Simulation summary

* Ba4N2ClI (C2/m): PBEsol (remark: doubtful: it relaxed to a cell whose proportions differ from the given one's by over 8%) average volume per atom 28.6 Å³/atom
* hexagonal CrMoRu<sub>6</sub> (#187): HSE06 average volume per atom 13.3 Å³/atom